Calculations on a freestanding (101)-oriented Hf0.5Zr0.5O2 thin film 6 cation layers thick, cut from the ferroelectric orthorhombic Pca2_1 phase (polar axis c, Hf and Zr in alternate planes, with 1 × (F⁻ added on the positive face and O replaced by F on the negative face) per 37 Å² cell) with PBEsol on r²SCAN+rVV10 geometries (remark: not checked against measurements; the bare film is only metastable) yield a total-energy change from the pristine slab per charge pair introduced at the surfaces, with HF as reactant and H2O as product (negative = exothermic) of -3.780 eV.

Calculations on a free-standing (101) film of 4 cation layers cut from polar orthorhombic (Pca21) HfO2 (polar axis c, with 1 × (F⁻ added on the positive face and O replaced by F on the negative face) per 36 Å² cell) with one-shot HSE06 on r²SCAN+rVV10 orbitals and geometries (remark: not checked against measurements; the bare film is only metastable) yield a total-energy change from the pristine slab per charge pair introduced at the surfaces, with HF as reactant and H2O as product (negative = exothermic) of -3.628 eV and an IP − IP_bare (each from the bulk valence band edge and averaged over both faces) of 1.14 eV.

With PBEsol on r²SCAN+rVV10 geometries, we obtain for free-standing wz-AlN(0001) (bulk space group P6_3mc, thickness of 6 cation layers) (2×2 cell, with 1 × (NH2⁻ added on the positive face and H⁺ added on the negative face) per 33 Å² cell) (remark: not checked against measurements; unsure, as the film's gap is nearly or fully closed in r2SCAN+rVV10; without spin, though a triplet is lower in r2SCAN+rVV10; includes the effect of the field from its faces' net charge; the bare film is only metastable; it may have no barrier to the lower form; only metastable) a NH3 adsorption energy per pair of charges placed on the faces, relative to the clean slab (negative if exothermic) of -5.036 eV.

With PBEsol on r²SCAN+rVV10 geometries, we obtain for a free-standing (011) film of 8 cation layers cut from polar orthorhombic (Pca21) ZrO2 (polar axis c, with 3 HF taken up on each face per 38 Å² cell) (remark: not checked against measurements; includes the effect of the field from its faces' net charge; the bare film is only metastable) an average adsorption energy E_ads per HF molecule, referenced to the clean slab (negative if favourable) of -1.817 eV.